Simulation summary

Within DFT (r2SCAN), GaNi2Hf2As (I-42d, #122) is found to have a volume of 16 Å³/atom.
Na7CN2 (P4/mmm, #123) was studied in DFT (r2SCAN), where its volume equals 24 Å³/atom.
Bi9Sn4Cu3Ni10Zr10 (R3, #146) was studied in DFT (r2SCAN), where its volume equals 21 Å³/atom.
ScSnSbO6 (P42nm) was studied in DFT (r2SCAN), where its energy of formation equals -2.3 eV/atom.